Simulation summary

When the reaction Zr(OiPr)3* + F* + iPrOH(g) → Zr(OiPr)4* + HF(g) at a top Zr atom (originally bonded to 6 F) on β-ZrF₄(100) surface (1.54 nm^2 surface supercell) is calculated with r2SCAN+rVV10 (remark: not checked against measurements; a state may be metastable), the reaction energy of ligand uptake is 0.37 eV.

When the Cu(Hf) defect in tetragonal hafnium silicate (HfSiO₄) in I4₁/amd (charge -2, spin 1/2, about C2v symmetry, nucleus: Si with 4 O at 1.61 to 1.64 Å, 3.58 Å from the atom with the most spin, mean of 2 alike) is calculated with PBEsol on HSE06 geometries, the spin density integrated over the atom's Voronoi cell is 0.003 electrons.

We ran DFT (r2SCAN) on a Ga atom (bonded to 4 O; 2.81 Å from the defect) at an O vacancy (charge +2; the missing O was bonded to 2 In and 1 Ga; nearest metals In at 2.2 Å, In at 2.3 Å, Ga at 2.8 Å, Ga at 3.3 Å and Ga at 3.5 Å) in amorphous In-Ga oxide (In:Ga = 1:2) (remark: such values missed their lab check; a learned potential made the glass; includes a lasting rearrangement of the glass) and found that its ⁷¹Ga quadrupole coupling C_Q (eQV_zz/h) is 29.5 MHz and its EFG asymmetry parameter η is 0.51.

We ran r2SCAN on r2SCAN+rVV10 geometries on the reaction Si-C + H2S → Si-SH + H-C of one molecule with one Si-C bond in amorphous Si₄₂C₁₀O₆₄ cell representing H-free SiOC with 9 at.% C (for one 2.05 Å bond picked to give a low-energy transition state, where C bonded to 4 Si (at 100°, 101° and 113° to the bond) is displaced from Si bonded to 2 O and 2 C) (remark: barely checked against measurements; the glass is a bond-switching model; probably about 0.2 eV too low, to judge by coupled cluster on molecules) and found that its transition state energy ETS (referenced to the free gas and pristine glass) is 1.88 eV and its reaction barrier measured from the molecule's most stable state beside the bond is 2.04 eV.

We ran hybrid DFT (HSE06) on the Li(Ga)-Zn(Ga) associate in beta-gallium oxide in C2/m (charge 0, spin 1/2, on the Ga site with 4 O at a mean 1.84 Å and the Ga site with 4 O at a mean 1.84 Å, about C1 symmetry, nucleus: O with 2 Ga at 1.87 to 1.98 Å and 1 Li at 1.93 Å, with the most spin) and found that its isotropic part of the ¹⁷O hyperfine tensor is -79.2 MHz, its anisotropic part b of the ¹⁷O hyperfine interaction (A∥ = a_iso + 2b) is -103 MHz, its ¹⁷O quadrupole coupling constant is -8.72 MHz, its EFG asymmetry parameter η is 0.76, its spin density integrated over the atom's Voronoi cell is 0.654 electrons and its spin-up minus spin-down s occupation in the atom's PAW sphere is 0.014 electrons.

When the band of the bend of OH bonded to three Al (the lower in wavenumber of 2 such; 3 modes per cell) at the reacting site before the step O-H* + SiMe3(NMe2) → O-SiMe3* + HNMe2 on hydroxylated alpha-Al₂O₃ (11̄02) carrying 4.1 × 10¹⁴ terminal and 4.1 × 10¹⁴ bridging OH per cm² (supercell cross-section 1.2 nm²) is calculated with r2SCAN+rVV10 (remark: not checked against measurements), the infrared intensity per cell for polarization perpendicular to the surface is 29 km/mol.

When the reaction Si3H8* → SiH3SiH2* + SiH3* on Ru/Si-terminated CsCl-type RuSi(110) precovered with 6.2 CO per nm² (cell cross-section 0.97 nm^2) is calculated with harmonic transition-state theory on rev-vdW-DF2 (remark: this method missed its lab check on clean surfaces' barriers; it may split as it lands; the barrier may be too high, as the path starts above the reactants' lowest state; the saddle has no imaginary mode on a rigid slab; the surface itself rearranges), the 200 °C forward rate constant, log10(k/s⁻¹) is 1.0, the 300 °C forward rate constant, log10(k/s⁻¹) is 2.9 and the 400 °C forward rate constant, log10(k/s⁻¹) is 4.3.

When Ru(hfac)2(CO)2 adsorbed on Ru(0001) precovered with 15.7 Zn per nm² (1.59 nm² cell, hfac: hexafluoroacetylacetonate) is calculated with rev-vdW-DF2 (remark: this method missed its lab check on clean surfaces), the adsorption energy E_ads (negative = bound) is -0.45 eV.

When a wurtzite-phase Ga₀.₆₇Sc₀.₃₃N(0001) layer between two rhodium (111) contacts held at the same potential (thickness 8 cation planes, ordered alloy with the minority cation in zigzag chains, fcc Rh at the film's in-plane lattice, abrupt-interface single-domain model, at the interface carrying the positive bound charge (P pointing toward it)) is calculated with r2SCAN+rVV10 (remark: not checked against measurements), the out-of-plane separation Δz between the film's outermost cations and the electrode's terminating plane is 2.37 Å, the corrugation of the electrode plane nearest the film is 0.24 Å, the Bader charge per unit area of the electrode half nearer the interface is -2.79 e/nm², the mean Bader charge on the outermost nitrogen atoms of the film is -1.63 e and the signed distance from the film's outermost cation plane to its outermost nitrogen atom (outward positive) is -0.51 Å.

When a nitrogen dangling bond with three Ga neighbours plus an added F atom, near the interface of SiO₂ grown on the polar faces of GaN (N-face GaN(0001̄)/SiO₂, interface no. 2, 1.1 Å on the GaN side) is calculated with hybrid DFT (HSE06) (remark: one site in one model; the site was built around H, so may be tight; a lower structure may be missing; the passivant doesn't stay bonded at the defect; the defect moves or rebonds away from this site; not checked against measurements), the E_bind(F) w.r.t. F_i 4.9 Å into GaN, positive if bound, EF at CBM(GaN) is 0.38 eV.

When an O atom (of a hydroxyl; neighbours Zn at 1.94 Å (which has 4 O), Zn at 1.95 Å (3 O); H at 0.976 Å; 0.98 Å from the defect) at interstitial H (charge -1; as a hydroxyl; nearest metals Zn at 2.5 Å, Zn at 2.6 Å, Ga at 2.6 Å, Zn at 2.7 Å and Zn at 3.0 Å) in a-InGaZnO (In:Ga:Zn = 5:1:6) is calculated with HSE06 on r2SCAN geometries (remark: such values missed their lab check; a learned potential made the glass; it may ionize in a larger cell; metals trap two of the electrons, and in HSE06 such forms are almost never as stable as charge +1; includes a lasting rearrangement of the glass), the oxygen-17 quadrupolar coupling C_Q is -5.66 MHz and the EFG asymmetry parameter η is 0.71.

When atomic I adsorbed on Si-terminated PtSi(011) (axes b < a < c) precovered with 17.7 Pt per nm² (1.58 nm² cell) is calculated with rev-vdW-DF2 (remark: this method missed its lab check on clean surfaces), the adsorption energy E_ads (negative = bound) is -2.88 eV and the ΔE_ads relative to the clean surface (positive = weaker adsorption) is -0.15 eV.

When a Si vacancy near the interface of HfO2 on Si(001) (3.0 Å into the Si from interface 2, the lower (001) face of Si against HfO2, at a site bonded to 4 Si) is calculated with hybrid DFT (HSE06) (remark: one site in one model), the net spin moment, q = -2 is 0.00 Bohr magnetons and the minimum Si–Si distance across the vacancy (q = -2) is 2.55 Å.

When the Si/Ti-terminated C54-TiSi₂(131) surface with one top-plane Si atom replaced by Ir (a < b < c setting) is calculated with rev-vdW-DF2 (remark: this method missed its lab check on pure metals; metastable, as a structure with a displaced host atom lies lower), the Ir-for-Si substitution energy vs. solid iridium and silicon is 0.63 eV and the energy of segregation from the corresponding site 4.6 Å deep to this site (negative if favorable) is -0.37 eV.

We ran PBEsol on HSE06 geometries on interstitial O (charge -2; 0.4 Å into the amorphous SiO2 from the interface; nearest its centre are O at 0.0 Å, Si at 1.7 Å and Al at 1.9 Å) in a stack of amorphous Al2O3 on amorphous SiO2 (remark: atoms' shifts narrowly missed their lab check; one small model of the interface; includes a wider rearrangement of the stack; atoms move off their sites; a lower structure may be missing) and found that its defect-induced Si 2p core-level binding-energy shift without final-state effects, for an individual atom 1.7 Å from the defect centre is -0.73 eV, its defect-induced Al 2p core-level binding-energy shift without final-state effects, for an individual atom 1.9 Å from the defect centre is -1.20 eV, its defect-induced Si 2p core-level binding-energy shift without final-state effects, for an individual atom 2.0 Å from the defect centre is -0.96 eV, its defect-induced O 1s core-level binding-energy shift without final-state effects, for an individual atom 2.3 Å from the defect centre is -1.57 eV, its defect-induced O 1s core-level binding-energy shift without final-state effects, for an individual atom 2.5 Å from the defect centre is -1.26 eV and its defect-induced O 1s core-level binding-energy shift without final-state effects, for an individual atom 2.6 Å from the defect centre is -0.88 eV.

When a stepped Pt(100) surface with a single Ti adatom at a close-packed step is calculated with r2SCAN+rVV10 (remark: this method missed its lab check on metal adatoms; the adatom is metastable, as it's lower once it enters or rearranges the surface; the program warned about an electronic state), the adsorption energy of the adatom attached to the step from the lower terrace, free-atom reference (negative = bound) is -7.918 eV.

When Ti6 cluster on Ag(111) (putative global minimum, unreacted with the surface) is calculated with r2SCAN+rVV10 (remark: this method missed its lab check; rests on an intact structure that is metastable against reacting with the surface), the per-atom dissociation energy of the supported cluster into isolated adatoms is 1.00 eV, the E_detach (one atom to an isolated adatom) is 1.45 eV, the formation energy per atom relative to the bulk metal is 1.33 eV, the E_bind per atom, free-atom reference (positive = stable) is 3.54 eV, the energy required to break up into separate 4- and 2-atom clusters on the surface is 2.12 eV and the energy required to break up into separate 3- and 3-atom clusters on the surface is 1.54 eV.

When aqueous [Mg(C2H5O7P2)(H2O)4]⁻ (octahedral, singlet, ligand bound by 2 phosphoryl O, protonated at alcohol O and phosphoryl O; ligand, in any protonation state: 1-hydroxyethane-1,1-diphosphonate) is calculated with ωB97M-V/SMD//B3LYP-D4 with no outer waters, the WBO_min(Mg–O_P) is 0.10, the greatest Mg–phosphoryl O bond order (Wiberg) to the ligand is 0.11 and the Mg–OH₂ bond order (Wiberg) is 0.09.

We ran r2SCAN+rVV10 on a wurtzite-phase Al₀.₆₇Sc₀.₃₃N(0001) layer between two platinum (111) contacts held at the same potential (8 cation planes, ordered alloy with zigzag chains of the minority cation, fcc Pt strained to the film, abrupt single-domain model, all outermost cations at the top interface replaced by Hf, polarization pointing away from the top interface) (remark: not checked against measurements) and found that its fraction of the bulk out-of-plane polarization retained at the center of the film is 96 %.

We ran HSE06 on r2SCAN geometries on an H atom (of a hydroxyl; nearest O at 0.972 and 2.23 Å; its O has Ga at 1.88 Å (which has 4 O), Ga at 2.04 Å (3 O)) at interstitial H (charge -1; as a hydroxyl; nearest metals Ga at 2.4 Å, Ga at 2.5 Å, In at 3.1 Å, Ga at 3.3 Å and Ga at 3.3 Å) in a-InGaZnO (In:Ga:Zn = 1:2:1) (remark: such values missed their lab check, which had only other elements; a learned potential made the glass; metals trap two of the electrons, and in HSE06 such forms are almost never as stable as charge +1; includes a lasting rearrangement of the glass) and found that its ²H quadrupolar coupling constant (C_Q) is 0.283 MHz and its EFG asymmetry parameter η is 0.03.

When an O atom (in CO; bonded to C; one of 2 alike) of the adsorbed product of the step W(CO)5* → W(CO)4* + CO* (earlier: W(CO)6 dissociates at its bond to CO) on clean (0001) surface of cobalt (surface coverage 1.19 nm⁻²) is calculated with RPBE ΔSCF on r2SCAN+rVV10 geometries (remark: its lab check passed, but had no case like this; the product may have lower forms), the EB(O 1s) (EF = 0, calibrated to one experimental line) is 530.73 eV.

When the W(Hf)-V(O) associate in ordered Hf₀.₅Zr₀.₅O₂ in Pc (polar orthorhombic phase, alternating Hf/Zr (001) layers, charge state -2, O site coordinated by 2 Zr (2.04–2.16 Å) and 1 Hf (2.13 Å)) is calculated with DFT (r2SCAN) (remark: such values missed their lab check), the defect-induced change in the 1s binding energy of one oxygen atom 4.0 Å from the center of the defect (initial-state model, relative to the perfect crystal) is -0.43 eV and the defect-induced change in the 1s binding energy of one oxygen atom 4.6 Å from the center of the defect (initial-state model, relative to the perfect crystal) is -0.39 eV.

We ran rev-vdW-DF2 on MoF6 adsorbed on Si-terminated Mo3Si(110) precovered with 5.9 CH3 per nm² (1.35 nm² cell) (remark: this method missed its lab check on clean surfaces; the layer rearranges into a higher form than its reference, and a lower one may exist) and found that its adsorption energy E_ads (negative = bound) is -1.60 eV and its ΔE_ads relative to the clean surface (positive = weaker adsorption) is 0.37 eV.

When the reactant complex for gas-phase abstraction from Ti(CH₃)Cl₃ by CH₃ to give Ti(CH₃)Cl₂ and CH₃Cl (2S+1 = 2) is calculated with ωB97X-D3(BJ), the entropy change from the isolated reactants at 298 K and 1 bar is -129.8 J/(mol K), the internuclear distance R(Ti–C) of the additional bond between the two reactant fragments is 2.84 Å, the Mayer bond order for the additional inter-reactant Ti-C bond is 0.22, the sum of Hirshfeld atomic charges Σq over the fragment from reactant 1 is -0.09 e and the integrated spin density on the atoms of reactant 1 is 0.15.